DFT results

formula  system  functional  remark  result
ZrO<sub>2</sub> (polar orthorhombic, Pca2_1) co-doped with Ga on 3.12% and Sc on 3.12% of cation sites, with charge-compensating vacancies on 1.56% of the O sublattice  unstressed, one Zr<sub>30</sub>GaScO<sub>63</sub> SQS, uniform polarization inversion, polar → tetragonal → reversed polar  r2SCAN+rVV10  -  volume per cation site (TS) 33.91 Å^3; calculated E<sub>gap</sub> (at the transition state) 4.01 eV
Sr-doped polar orthorhombic ZrO<sub>2</sub> (Pca2₁) with Sr on 3.12% of cation sites and charge-compensating vacancies on 1.56% of O sites  (111) film, 0% biaxial strain, Zr<sub>31</sub>SrO<sub>63</sub> SQS cell, homogeneous polarization switching via the tetragonal phase  r2SCAN+rVV10  -  volume per cation site (TS) 34.13 Å^3; calculated E<sub>gap</sub> (at the transition state) 4.18 eV
Mg-doped polar orthorhombic Hf<sub>0.5</sub>Zr<sub>0.5</sub>O<sub>2</sub> (Pca2₁) with Mg on 3.12% of cation sites and charge-compensating vacancies on 1.56% of O sites  (001)-oriented film at +2% epitaxial strain, biaxial, one Zr<sub>16</sub>Hf<sub>15</sub>MgO<sub>63</sub> special quasirandom structure, uniform switching through the Pbcm phase, oxygen ions passing through the cation planes  r2SCAN+rVV10  -  volume per cation site (TS) 33.42 Å^3; calculated E<sub>gap</sub> (at the transition state) 3.64 eV
Ca/Ti co-substituted wurtzite GaN with cation-site fractions of 8.33% Ca and 8.33% Ti  fully relaxed, one Ga<sub>40</sub>Ca<sub>4</sub>Ti<sub>4</sub>N<sub>48</sub> SQS, lowest unconstrained polarization switching pathway found for 48 f.u.  r2SCAN+rVV10  -  volume per cation site (TS) 24.13 Å^3; axial ratio c/a of the saddle-point configuration 1.620; calculated E<sub>gap</sub> (at the transition state) 2.04 eV
polar orthorhombic (Pca21) ZrO2 with Mg on 3.12% of the cation sites and compensating vacancies on 1.56% of the O sites  (001) film at -2% biaxial strain, one quasi-random Zr31MgO63 cell, uniform polarization reversal with oxygen crossing the cation planes, through Pbcm  r2SCAN+rVV10  -  volume per cation site (TS) 32.66 Å^3; calculated E<sub>gap</sub> (at the transition state) 3.88 eV
antipolar o-Hf<sub>0.5</sub>Zr<sub>0.5</sub>O<sub>2</sub> (Pbca) with 12.5% In cation substitution compensated by 3.12% vacancies on the O sublattice  no applied stress, one SQS realization with cell contents Hf<sub>14</sub>Zr<sub>14</sub>In<sub>4</sub>O<sub>62</sub>  r2SCAN+rVV10  -  cell volume per cation 33.52 Å^3
(Ca, Hf) co-doped layered hexagonal AlN with 16.7% Ca and 16.7% Hf on the cation sites, layers held flat  no applied stress, one SQS realization with cell contents Al<sub>32</sub>Ca<sub>8</sub>Hf<sub>8</sub>N<sub>48</sub>  r2SCAN+rVV10  -  cell volume per cation 22.99 Å^3; c/a ratio 1.263
Al-doped ferroelectric HfO<sub>2</sub> (Pca21, 12.5% cation substitution, 3.12% of O sites vacant for charge compensation) with dopants filling adjacent (001) cation planes one after another  σ = 0, Hf<sub>28</sub>Al<sub>4</sub>O<sub>62</sub> cell, lowest unconstrained +P → −P path found for 32 f.u.  r2SCAN+rVV10  -  volume per cation site (TS) 32.96 Å^3; calculated E<sub>gap</sub> (at the transition state) 4.51 eV
Ge-doped antipolar orthorhombic Pbca ZrO<sub>2</sub> with 6.25% of the cation sites occupied by Ge  no applied stress, one SQS realization with cell contents Zr<sub>30</sub>Ge<sub>2</sub>O<sub>64</sub>  r2SCAN+rVV10  -  cell volume per cation 33.28 Å^3
N-doped antipolar Pbca ZrO<sub>2</sub> (3.12% of anion sites) with charge-compensating vacancies on 1.56% of the O sites  fully relaxed Zr<sub>32</sub>O<sub>61</sub>N<sub>2</sub> supercell  r2SCAN+rVV10  -  cell volume per cation 33.81 Å^3
wurtzite ZnO with Cd on 4.17% of the cation sites  stress-free, one quasi-random Zn46Cd2O48 cell  r2SCAN+rVV10  -  cell volume per cation 23.72 Å^3; c/a ratio 1.610; ⟨u⟩ 0.3798
tetragonal (P42/nmc) HfO2 with Mg on 6.25% of the cation sites and Ta on 12.5% of the cation sites  stress-free, one quasi-random Hf26Ta4Mg2O64 cell  r2SCAN+rVV10  the tetragonal cell is distorted, and is tetragonal only on average  cell volume per cation 32.77 Å^3
tetragonal (P42/nmc) HfO2 with Ca on 3.12% of the cation sites and compensating vacancies on 1.56% of the O sites  clamped to the polar phase's (111) plane at -3% biaxial strain, in its own lowest orientation, one quasi-random Hf31CaO63 cell  r2SCAN+rVV10  the tetragonal cell is distorted, and is tetragonal only on average  cell volume per cation 33.94 Å^3; average in-plane stress (positive = tensile, negative = compressive) 1.5 GPa
Hf<sub>0.5</sub>Zr<sub>0.5</sub>O<sub>2</sub> in the polar orthorhombic Pca2_1 structure with Al replacing 6.25% of the cations and O vacancies on 1.56% (compensating) and 3.12% (uncompensated) of the O sites  unstressed, one Hf<sub>15</sub>Zr<sub>15</sub>Al<sub>2</sub>O<sub>61</sub> SQS, uniform polarization inversion, SA-type oxygen displacement across the cation planes, Pbcm structure on the path  r2SCAN+rVV10  -  volume per cation site (TS) 32.15 Å^3; calculated E<sub>gap</sub> (at the transition state) 1.19 eV
Gd-doped polar orthorhombic ZrO<sub>2</sub> (Pca2₁) with Gd on 6.25% of cation sites and charge-compensating vacancies on 1.56% of O sites  (001) film, 0% biaxial strain, Zr<sub>30</sub>Gd<sub>2</sub>O<sub>63</sub> SQS cell, homogeneous polarization switching via the tetragonal phase  r2SCAN+rVV10  4f levels left out  volume per cation site (TS) 34.43 Å^3; calculated E<sub>gap</sub> (at the transition state) 4.20 eV
La-doped wurtzite Al<sub>0.83</sub>Sc<sub>0.17</sub>N with La on 2.08% of cation sites  fully relaxed, one Al<sub>39</sub>Sc<sub>8</sub>LaN<sub>48</sub> SQS, lowest unconstrained polarization switching pathway found for 48 f.u.  r2SCAN+rVV10  -  volume per cation site (TS) 22.71 Å^3; axial ratio c/a of the saddle-point configuration 1.595; calculated E<sub>gap</sub> (at the transition state) 3.51 eV
Ga-doped wurtzite AlN with Ga on 66.7% of cation sites  no applied stress, one SQS realization with cell contents Ga<sub>32</sub>Al<sub>16</sub>N<sub>48</sub>  r2SCAN+rVV10  -  cell volume per cation 21.99 Å^3; c/a ratio 1.623; ⟨u⟩ 0.3778
Hf<sub>0.5</sub>Zr<sub>0.5</sub>O<sub>2</sub> with the monoclinic P21/c structure and 6.25% cationic substitution by Sn  on a (111) polar-phase template at 0% epitaxial strain, in its own energetically favored orientation, one Hf<sub>15</sub>Zr<sub>15</sub>Sn<sub>2</sub>O<sub>64</sub> quasirandom configuration  r2SCAN+rVV10  the monoclinic phase is strongly distorted  cell volume per cation 35.26 Å^3; average in-plane stress (positive = tensile, negative = compressive) 2.5 GPa
antipolar o-HfO<sub>2</sub> (Pbca) with 6.25% Gd cation substitution compensated by 1.56% vacancies on the O sublattice  no applied stress, one SQS realization with cell contents Hf<sub>30</sub>Gd<sub>2</sub>O<sub>63</sub>  r2SCAN+rVV10  -  cell volume per cation 33.41 Å^3
wurtzite GaN with Fe on 25% of the cation sites  stress-free, one quasi-random Ga36Fe12N48 cell  r2SCAN+rVV10  an electronic state is unsure  cell volume per cation 22.89 Å^3; c/a ratio 1.623; ⟨u⟩ 0.3775; total spin magnetic moment per cell, from a ferromagnetic starting configuration 60 Bohr magnetons
rock-salt AlN doped with 8.33 at.% Ga (cation basis)  no applied stress, one SQS realization with cell contents Al<sub>44</sub>Ga<sub>4</sub>N<sub>48</sub>  r2SCAN+rVV10  -  cell volume per cation 16.61 Å^3
In-doped wurtzite Al<sub>0.83</sub>Sc<sub>0.17</sub>N with In on 2.08% of cation sites  stress-free, one Al<sub>39</sub>Sc<sub>8</sub>InN<sub>48</sub> SQS, homogeneous ferroelectric reversal along the path through the layered-hexagonal nonpolar reference  r2SCAN+rVV10  -  volume per cation site (TS) 20.96 Å^3; axial ratio c/a of the saddle-point configuration 1.292; calculated E<sub>gap</sub> (at the transition state) 2.69 eV
wurtzite GaN with Be on 8.33% of the cation sites and Sn on 8.33% of the cation sites  stress-free, one quasi-random Ga40Be4Sn4N48 cell  r2SCAN+rVV10  -  cell volume per cation 22.58 Å^3; c/a ratio 1.626; ⟨u⟩ 0.3772
polar o-phase ZrO<sub>2</sub> with Ge on 6.25% of cation sites, the dopants occupying neighbouring cation planes one after another, perpendicular to the Pca2_1 c axis  fully relaxed Zr<sub>30</sub>Ge<sub>2</sub>O<sub>64</sub> supercell  r2SCAN+rVV10  -  cell volume per cation 33.88 Å^3; mean polar displacement of the anions from their fluorite sites 0.227 angstrom
ZrO<sub>2</sub> (polar orthorhombic, Pca2_1) co-doped with Al on 6.25% and Si on 3.12% of cation sites, with charge-compensating vacancies on 1.56% of the O sublattice  no applied stress, one SQS realization with cell contents Zr<sub>29</sub>Al<sub>2</sub>SiO<sub>63</sub>  r2SCAN+rVV10  the polar phase is strongly distorted  cell volume per cation 33.36 Å^3; mean polar displacement of the anions from their fluorite sites 0.181 angstrom
B-doped wurtzite Al<sub>0.67</sub>Sc<sub>0.33</sub>N with B on 12.5% of cation sites  fully relaxed, one Al<sub>26</sub>Sc<sub>16</sub>B<sub>6</sub>N<sub>48</sub> SQS, lowest unconstrained polarization switching pathway found for 48 f.u.  r2SCAN+rVV10  -  volume per cation site (TS) 22.32 Å^3; axial ratio c/a of the saddle-point configuration 1.495; calculated E<sub>gap</sub> (at the transition state) 2.80 eV
cubic (zinc blende) AlN with 4.17% cation substitution by Hf and 4.17% anion substitution by C  no applied stress, one SQS realization with cell contents Al<sub>46</sub>Hf<sub>2</sub>C<sub>2</sub>N<sub>46</sub>  r2SCAN+rVV10  -  cell volume per cation 21.26 Å^3
layered hexagonal (held flat) GaN with Y on 8.33% of the cation sites  clamped to the wurtzite phase's (0001) plane at +2% biaxial strain, one quasi-random Ga44Y4N48 cell  r2SCAN+rVV10  -  cell volume per cation 22.96 Å^3; c/a ratio 1.481; average in-plane stress (positive = tensile, negative = compressive) -8.0 GPa
HfO<sub>2</sub> (polar orthorhombic, Pca2_1) co-doped with Y on 12.5% and Ge on 6.25% of cation sites, with charge-compensating vacancies on 3.12% of the O sublattice  no applied stress, one SQS realization with cell contents Hf<sub>26</sub>Y<sub>4</sub>Ge<sub>2</sub>O<sub>62</sub>  r2SCAN+rVV10  -  cell volume per cation 33.72 Å^3; mean polar displacement of the anions from their fluorite sites 0.241 angstrom
(Zn, Ta) co-doped layered hexagonal AlN with 8.33% Zn and 4.17% Ta on the cation sites, layers held flat  no applied stress, one SQS realization with cell contents Al<sub>42</sub>Zn<sub>4</sub>Ta<sub>2</sub>N<sub>48</sub>  r2SCAN+rVV10  -  cell volume per cation 19.99 Å^3; c/a ratio 1.268
layered hexagonal (held flat) AlN with Ca on 8.33% of the cation sites and Si on 8.33% of the cation sites  clamped to the wurtzite phase's (0001) plane at 0% biaxial strain, one quasi-random Al40Ca4Si4N48 cell  r2SCAN+rVV10  -  cell volume per cation 19.12 Å^3; c/a ratio 1.425; average in-plane stress (positive = tensile, negative = compressive) -32.6 GPa
In-doped wurtzite GaN with In on 33.3% of cation sites  no applied stress, one SQS realization with cell contents Ga<sub>32</sub>In<sub>16</sub>N<sub>48</sub>  r2SCAN+rVV10  -  cell volume per cation 25.15 Å^3; c/a ratio 1.623; ⟨u⟩ 0.3776